Calculated properties

Within r2SCAN+rVV10, one NH3 molecule in amorphous phase of GeS2 (site of lowest insertion energy in one supercell, nearest atom of the unperturbed glass 2.07 Å from its center, tightest contact N–Ge 1.98 Å) (remark: not checked against measurements; a learned potential made the glass; bonds of the glass change) is found to have a gas insertion energy E_ins (w.r.t. the free gas, negative for binding) of -1.29 eV and a vibrational zero-point contribution to the solution energy E_sol of 0.13 eV.
Within r2SCAN on r2SCAN+rVV10 geometries, the reaction Si-O + CH3OH → Si-OCH3 + H-O of one molecule with one Si-O bond in amorphous SiO2 with one OH group per six Si atoms (Si36O75H6 model) (for cleavage of one 1.63 Å bond selected for a low transition-state energy, where the attacked Si has 4 O neighbors and the departing O has 2 Si neighbors, with an Si–O–Si angle of 136°) (remark: barely checked against measurements; the glass is a bond-switching model; other bonds change too; probably about 0.2 eV too low, to judge by coupled cluster on molecules) is found to have an activation energy relative to the molecule's lowest-energy state next to the bond of 0.65 eV.
Sn at the Si position neighboring interstitial Li in alpha-quartz SiO2 (charge 0, spin 1/2, about C1 symmetry, nucleus: Sn with 4 O at 1.96 to 2.11 Å, part of the defect and with the most spin) was studied in HSE06 (remark: the isotropic part lacks core polarization), where its A(¹¹⁹Sn) principal value (smallest in magnitude) equals -15270 MHz, its A(¹¹⁹Sn) principal value (middle in magnitude) equals -15285 MHz and its largest-magnitude ¹¹⁹Sn A-tensor principal component equals -15914 MHz.
A Te substitutional neighboring a Te substitutional in c-Si (N↑ − N↓ equivalent to 1 μB at q = +1 and 0 μB at q = 0) was studied in HSE06 + one-dimensional multiphonon theory (remark: depends on the cell's size; other routes probably dominate; such values missed their lab check badly, and real capture can be far faster), where its electron trapping cross-section at room temperature, direct multiphonon mechanism, trap charge +1 before capture equals 2.4e-14 cm², its electron trapping cross-section at 150 K, direct multiphonon mechanism, trap charge +1 before capture equals 1.2e-14 cm², its electron trapping cross-section at 450 K, direct multiphonon mechanism, trap charge +1 before capture equals 3.6e-14 cm², its electron trapping coefficient at room temperature via direct multiphonon emission, trap charge state +1 prior to capture equals 5.1e-07 cm³/s and its thermal activation energy of σn near 300 K, electron capture at q = +1 equals 0.03 eV.
Within ωB97M-V/C-PCM//B3LYP-D4, the reaction of H3O⁺(aq) with the GaN model cluster Ga(OH)F(H2O)-NHGa(OH)2(H2O) that hydrolyzes the Ga–N bond (3 additional explicit water molecules, 1 M etchant, hydrolysis) (remark: this method missed its lab check; the change with temperature is unreliable; the metal has fewer neighbors than in many solids, so may react far more easily than its film; the metal may hold too few waters; ωB97M-V's barriers on metals are below measured ones; forms with a further bridge, which can be much lower, were left out) is found to have a base-10 logarithm of the per-bond Eyring rate in s⁻¹ at 80 °C and an etchant concentration of 1 mol L⁻¹ of 3.5 and a base-10 logarithm of the per-bond Eyring rate in s⁻¹ at 160 °C and an etchant concentration of 1 mol L⁻¹ of 5.4.
Within BEEF-vdW on rescaled rev-vdW-DF2 geometries, interstitial chlorine just below the copper (100) surface (Cl coverage of 1.7 atoms/nm², most favorable site 2.15 to 4.3 Å beneath the surface) (remark: the same calculation in rev-vdW-DF2 missed its lab check on pure metals; metastable, as a structure with a displaced host atom lies over 1 eV lower) is found to have an energy change on inserting one Cl atom into the solid from gaseous HCl with evolution of ½ H2 gas (negative if energy is released) of 4.24 eV and a ΔE vs. Cl(ads) of 5.32 eV.
Within r2SCAN on HSE06 geometries, La at the Hf position in ferroelectric orthorhombic HfO2 (charge +2, spin 3/2, about C1 symmetry, nucleus: O with 1 O at 2.08 Å, 2 Hf at 2.09 to 2.11 Å and 1 La at 2.31 Å, 5.19 Å from the atom with the most spin) (remark: a lower, rearranged state exists; the ground state is unsure; the defect's images may have set the spin's place; the electron may be partly the host's own; in a test radical the isotropic part was over 25% off the all-electron value) is found to have an isotropic part of the ¹⁷O hyperfine tensor of -27.1 MHz and an electron–nuclear dipolar coupling constant T for ¹⁷O (A∥ = A_iso + 2T) of -26.9 MHz.
Within r2SCAN, an In atom (bonded to 6 O; 3.19 Å from the defect) at interstitial H (charge +1; as a hydroxyl; nearest metals Ga at 2.5 Å, In at 2.9 Å, In at 2.9 Å, Ga at 3.0 Å and Ga at 3.2 Å) in amorphous In-Ga oxide (In:Ga = 1:2) (remark: such values missed their lab check, which had only other elements; a learned potential made the glass; the structure isn't a minimum in HSE06; the sign means little, as η is near 1) is found to have a nuclear quadrupole interaction constant C_Q(¹¹⁵In) of 188 MHz and an EFG asymmetry parameter η of 0.93.
the reaction Mo((CH3)3CN)2(N(CH3)2)* → Mo((CH3)3CN)(N(CH3)2)* + (CH3)3CN* on Si-terminated Mo5Si3(110) was studied in r2SCAN+rVV10//rev-vdW-DF2 (remark: this method puts whole depositions too far uphill; a ligand is bound by another atom than usual), where its surface reaction energy ΔE, each adsorbate in its own cell equals -1.74 eV.
Within r2SCAN+rVV10, the band of the C-H stretch of CH3 bonded to N (the higher in wavenumber of 2 such; 2 modes per cell) at the reacting site after the step Ge-H* + SiMe3(NMe2) → Ge-NMe2* + SiHMe3 on Ge(100)-(2×1), with one H on each dimer atom (1.3 nm² cell) (remark: not checked against measurements; the product may have lower forms) is found to have an infrared intensity per cell for polarization perpendicular to the surface of 31 km/mol.
A hydroxyl's H at interstitial H (charge -1; with two electrons trapped on metals) in amorphous oxide with a metal composition of In:Ga:Zn = 10:1:1 was studied in LAK on r2SCAN geometries (remark: such values missed their lab check, which had only other elements; a learned potential made the glass; most sites may ionize in a larger cell; some sites aren't minima in HSE06; most sites include a lasting rearrangement of the glass; most sites are probably less stable than at charge +1), where its site-averaged ²H NMR quadrupolar coupling magnitude C_Q (30 sites) equals 0.243 MHz, its magnitude of the ²H NQCC C_Q, lowest of 30 sites equals 0.151 MHz, its largest ²H NMR quadrupolar coupling magnitude C_Q in a set of 30 sites equals 0.292 MHz, its SD (1σ) of abs(C_Q) for ²H over 30 sites equals 0.036 MHz, its ²H NQCC magnitude abs(C_Q), averaged over the 7 sites where its O is bonded to 2 In equals 0.224 MHz and its unsigned quadrupolar coupling C_Q of the ²H nucleus, average of the 3 sites where its oxygen atom has bonds to 2 In and 1 Ga equals 0.230 MHz.
An ordered monolayer of the phosphonic acid C7H9O3P (R-PO(OH)2 → RPO3H* + ½ H2, R = benzyl) on clean Ir(111) single-crystal surface (5.24 molecules/nm², 2 per cell) was studied in r2SCAN+rVV10 on rev-vdW-DF2 geometries (remark: this kind of calculation missed its lab check; such changes were mostly too negative), where its work function difference (coated minus uncoated) equals -2.26 eV.